Calculated properties

IrAl [No. 221], oxygen displaced off-center from the iridium lattice site by r2SCAN + defect scattering theory (remark: not checked against measurements; spin-orbit coupling would change it) => residual resistivity in the dilute limit 22.3 μΩ cm per at.%
the gas-phase dissociative ionization e⁻ + SnCl(NH2)2 → SnCl(NH2) + NH2⁺ + 2 e⁻ by r2SCAN-D4//ωB97X-D3(BJ) (remark: not checked against measurements) => thermochemical threshold energy at 0 K 12.31 eV